First-principles data

According to r2SCAN+SOC, ZrGeSb (space group P4/nmm) (+1% uniaxial strain along [001]) has a density of states within about 0.2 eV of the Fermi level of 0.331 states/eV per atom, an energy relative to the unstrained cell of 1.235 meV/atom and a uniaxial stress, positive in tension of 1.847 GPa.
At the DFT-PBEsol level, tetragonal Rb2PoI6 (space group I4/m) shows a volume of 43 Å³/atom.
At the vdW-DF2 level, cubic KSrP (space group F-43m) shows a computed smallest direct gap of 1.536 eV.
According to N12, monoclinic CsLiCdO2 (space group C2/m) has an electron effective mass of 0.34 m_e.
At the BEEF-vdW level, tetragonal Ti4Nb3MoN4 (space group I4mm) shows a formation energy of -1.0 eV/atom.
According to DFT-r2SCAN, CaNiAgSi2 (space group I-4m2) has a formation energy of -0.4 eV/atom.
According to HISS, hexagonal CdAg6Al (space group P-6m2) has a computed band gap of 0.0 eV.
At the PET-OMat-S (machine-learned potential) level, hexagonal MgSmZn (space group P-62m) (remark: without LO-TO splitting) shows a highest zone-center phonon of 235 cm-1.
According to HISS, monoclinic CsKPdI3Cl (space group Pm) has an electron effective mass of 0.70 m_e.
According to DFT-r2SCAN, orthorhombic BaMgSe2 (space group Cmcm) has a hole mass (harmonic mean over directions) of 0.628 m_e.
At the DFT-r2SCAN level, tetragonal Sc8CuRuRh2 (space group I4/mmm) (remark: without LO-TO splitting) shows a highest zone-center phonon of 250 cm-1.
At the DFT-PBEsol level, triclinic Na2CdZn3AlGaTe8 (space group P1) shows a transverse speed of sound in a polycrystal of 1.519 km/s and an elastic Debye temperature of 161.0 K.
According to vdW-DF2, Zr3NiO (space group Cmcm) (+2% biaxial strain in the (001) plane) has a density of states within about 0.2 eV of the Fermi level of 0.845 states/eV per atom, an energy relative to the unstrained cell of 10.32 meV/atom and a mean in-plane stress, positive in tension of 4.696 GPa.
At the PET-OMAD-S (machine-learned potential) level, trigonal In3GaAl2N6 (space group P3m1) shows a lowest optical phonon at the zone centre (negative if imaginary) of 52.66 cm⁻¹.
At the PET-MAD-S 1.6 (machine-learned potential) level, monoclinic In3GaTeSe3 (space group Pm) shows a volume of 28 Å³/atom.
According to TPSS, hcp Ca (remark: doubtful) has a density of states within about 0.2 eV of the Fermi level of 1.233 states/eV per atom.
At the DFT-r2SCAN level, tetragonal MgCu2HfTe4 (space group I-42m) (-3% isotropic strain within the (001) plane) (remark: doubtful) shows a static dielectric constant of 11.
At the DFT-r2SCAN level, NiAuTe (space group P4/nmm) shows a density of 11.44 g/cm³, a mean distance to the nearest neighbour of 2.672 Å, a lattice constant a of 4.300 Å, a lattice constant c of 6.016 Å and a mean distance from the Au site to its 10 nearest neighbours of 2.900 Å.
According to DFT-HSE06, trigonal InAl3N4 (space group P3m1) (lattice fixed to that of GaAl3N4) has a computed band gap of 3.0 eV.
According to LAK, Co3CuN (space group Pm-3m) has a volume of 11 Å³/atom.
At the optPBE-vdW level, CsNaZnS2 (space group C2/c) shows a volume of 27 Å³/atom.
At the GFN1-xTB (tight binding) level, In4NP3 (space group Amm2) shows a volume of 24 Å³/atom.
According to MS0, cubic BaSrMgMoO6 (space group F-43m) has a computed band gap of 2.4 eV.
At the PET-MAD-S 1.6 (machine-learned potential) level, monoclinic Ca2HfZrSbP3 (space group Pm) (pressure: 1 GPa) shows a lowest optical phonon at the zone centre (negative if imaginary) of 70.38 cm⁻¹.